Calculated properties

Compound; Space group; System; Method; Remark; Result; measured
Hg3S2Se; P31m; -; PBEsol; -; "elastic constant C44 12.56 GPa; Poisson's ratio (Hill average) 0.379; longitudinal speed of sound in a polycrystal 3.133 km/s; transverse speed of sound in a polycrystal 1.383 km/s; elastic Debye temperature 156.0 K"; -
Ti4InGeC2; P-6m2; -; r2SCAN; -; calculated band gap 0.00 eV; -
ordered In0.25Al0.75As0.25Sb0.75; P3m1; lattice fixed to that of InGa3AsSb3; PBEsol; -; lowest optical phonon at the zone centre (negative if imaginary) 30.09 cm⁻¹; -
YZn3Ru2; Cmmm; -; r2SCAN; -; volume 16.4 Å³/atom; -
CdAsBr; P21/m; -; rVV10; -; "density of states within about 0.4 eV of the Fermi level 0.070 states/eV per atom; highest zone-centre vibration of the computed cell 250.2 cm⁻¹"; -
TlSe-type In0.5Ga0.5Te; -; biaxially strained by -1% in the (110) plane; r2SCAN; -; strain normal to the (110) plane 0.765 %; -
1T-PtS2; P-3m1; biaxially strained by -1.5% in the (10-10) plane; HSE06+D3; -; calculated band gap 1.27 eV; unstrained PtS2 (P-3m1): band gap 0.95 eV (layer-type structure)
ordered InAs0.2Sb0.8; R3m; -; r2SCAN; without LO-TO splitting; highest zone-center phonon frequency 207 cm-1; -
CsMgAgS2; Cmme; biaxially strained by -1.5% in the (010) plane; LDA; doubtful: the result may owe much to the strain of another method's geometry; calculated band gap 2.19 eV; -
PbSn4S5; R-3m; -; r2SCAN; -; formation energy -0.47 eV/atom; -
MgTi2Ir3; P4/mmm; -; HISS; -; density of states within about 0.2 eV of the Fermi level 0.320 states/eV per atom; -
Ba2ZrGeO6; Fm-3m; -; PET-OMat-S (machine-learned potential); -; volume 13.7 Å³/atom; -